Simulation summary

compound & system & theory & remark & log10 of the rate constant from the adsorbed state in s⁻¹ at 250 °C \\
\hline
amorphous TiO2 with 4.1 OH per nm² & reaction [C5H5N]H* + Ru(EtCp)2 → [C5H5N]Ru(EtCp)* + EtCpH (Ru(EtCp)2 = bis(ethylcyclopentadienyl)ruthenium) at a full inhibitor layer of pyridine (bound by pyridine + H* → C5H6N*; 1.4 per nm²), less one molecule per cell,, 1.46 nm² cell, gas at 10 Pa & transition-state theory on rev-vdW-DF2//r2SCAN+rVV10 & not checked against measurements; one patch of a glass that a learned potential made; with estimated vibrations & -5.9 \\